DFT results

MnIrAs (F-43m, cubic) by DFT (r2SCAN) => ΔE<sub>f</sub> -0.36 eV per atom
GeW<sub>2</sub>O<sub>7</sub> (P2/c, monoclinic) by r2SCAN+U+rVV10 => ΔE<sub>f</sub> -1.99 eV per atom